compound & space group & method & volume [Å³/atom] \\
\hline
ScNa3O3 & Pm-3m, no. 221 & OFR2 & 12.6 \\
TiPdZnAl & F-43m & AM05 & 14.6 \\